First-principles data

Task: estimate the r2SCAN result for a freestanding sheet of WHfTe4.
Answer: work function 5.2 eV

Task: estimate the HSE03 result for a freestanding sheet of HfSnZr2Te8 (remark: doubtful: this k-mesh is coarse for a metal).
Answer: work function 5.1 eV

Task: estimate the PBE result for a freestanding sheet of SnSTe (remark: doubtful).
Answer: work function 5.6 eV

Q: What does r2SCAN give for a freestanding sheet of tungsten disulphide?
A: The work function is 5.9 eV.

Task: estimate the LDA result for a freestanding sheet of MoReS4 (+0.5% uniaxial strain along the shortest lattice vector).
Answer: work function 4.7 eV

Task: estimate the PW91 result for a sheet of Re2Se2STe (remark: doubtful).
Answer: work function 3.9 eV

Task: estimate the PBE result for a freestanding sheet of NbSnSe4.
Answer: work function 5.3 eV

Task: estimate the LDA result for a freestanding sheet of PdTaNbSe6.
Answer: work function 5.4 eV

Task: estimate the HSEsol result for a freestanding sheet of HfSnTe4 (remark: doubtful: this k-mesh is coarse for a metal).
Answer: work function 5.7 eV

Task: estimate the rev-vdW-DF2 result for a freestanding sheet of Re2VS4Se2 (remark: doubtful).
Answer: work function 4.1 eV

Q: What does HSEsol give for a sheet of SbVSe4 (+1.6% uniaxial strain in its plane, at right angles to a shortest lattice vector, other dimensions held) (remark: doubtful: this k-mesh is coarse for a metal)?
A: The work function is 5.9 eV.

Q: What does rSCAN give for a freestanding sheet of MoReTe4?
A: The work function is 4.5 eV.

Q: What does rSCAN give for a freestanding sheet of Sn2HfTe4Se2?
A: The work function is 5.5 eV.

Task: estimate the r2SCAN result for a sheet of TaS2.
Answer: work function 6.0 eV

Q: What does LDA give for a freestanding sheet of Ga2Sb2SeS2Te3?
A: The work function is 5.3 eV.

Task: estimate the PBE result for a freestanding sheet of ferrous bromide.
Answer: work function 5.1 eV

Q: What does LDA give for a sheet of MnZrPTe2 (remark: doubtful)?
A: The work function is 4.7 eV.

Q: What does r2SCAN give for a sheet of ZnIn2Te4 (remark: doubtful)?
A: The work function is 6.0 eV.

Q: What does revPBE give for a sheet of Re2Se3S (on the lattice of Ta2Se3S) (remark: doubtful)?
A: The work function is 4.6 eV.

Q: What does HSE06 give for a freestanding sheet of titanium(IV) telluride (remark: doubtful: this k-mesh is coarse for a metal)?
A: The work function is 4.8 eV.

Task: estimate the LDA result for a freestanding sheet of NbNI.
Answer: work function 3.9 eV

Task: estimate the PBEsol result for a freestanding sheet of HfSnS2Te2 (uniaxial ΔL/L0 = +1.5% along the in-plane direction orthogonal to a shortest lattice vector) (remark: doubtful).
Answer: work function 5.4 eV

Q: What does r2SCAN+rVV10 give for a freestanding sheet of tungsten(IV) selenide (lattice fixed to that of TiSe2)?
A: The work function is 4.6 eV.

Q: What does PBEsol give for a freestanding sheet of VZrSe4 (in-plane strain: +2.4%, biaxial)?
A: The work function is 5.6 eV.

Task: estimate the PBE result for a freestanding sheet of CdSiSeTe2 (uniaxial ΔL/L0 = +0.5% along the in-plane direction orthogonal to a shortest lattice vector) (remark: doubtful).
Answer: work function 4.7 eV

Q: What does PBE give for a sheet of ReSeTe?
A: The work function is 4.0 eV.

Task: estimate the PBE result for a freestanding sheet of HfTaSe4.
Answer: work function 4.9 eV

Task: estimate the MS2 result for a freestanding sheet of copper(II) oxide.
Answer: work function 4.7 eV

Q: What does PBE give for a sheet of NbWZrS6 (on the lattice of NbWReS6)?
A: The work function is 5.9 eV.

Q: What does PBEsol give for a sheet of WNbTe4?
A: The work function is 4.8 eV.

Q: What does LDA give for a sheet of MoS2?
A: The work function is 5.9 eV.

Task: estimate the PBEsol result for a freestanding sheet of indium(III) phosphide (remark: doubtful).
Answer: work function 5.8 eV